Simulation summary

When LiVF4 (space group I41md) (+3.6% biaxial strain in the (100) plane) is calculated with PBE, the magnetic moment is 0.33 μB/atom.
We ran PBE on FeMn3P4 (space group Pm) (+0.75% isotropic strain within the (010) plane) and found that its magnetic moment is 0.56 μB/atom.